Simulation summary

compound	space group	system	method	result
trigonal B<sub>4</sub>NP<sub>2</sub>As	No. 156	P = 10 GPa	TPSS	calculated band-gap energy 0.00 eV
tetragonal iron indium sulfide (FeIn<sub>2</sub>S<sub>4</sub>)	No. 82	ε<sub>biax</sub> = -1% in the (110) plane	r2SCAN	mean atomic volume 24.1 Å^3/atom
trigonal Zn<sub>2</sub>MgF<sub>6</sub>	No. 162	-	PBEsol	wavenumber of the lowest-lying optical phonon at the Brillouin zone centre (negative if imaginary) 79.36 cm^-1; mean electronic dielectric constant ε<sub>∞</sub> 2.390; direction-averaged n(0) 1.546; birefringence n<sub>∥</sub> − n<sub>⊥</sub> relative to the optic axis -0.048
triclinic ordered SnS<sub>0.5</sub>Se<sub>1.5</sub>	No. 2	-	r2SCAN+D3(BJ)	ΔE<sub>f</sub> -0.47 eV per atom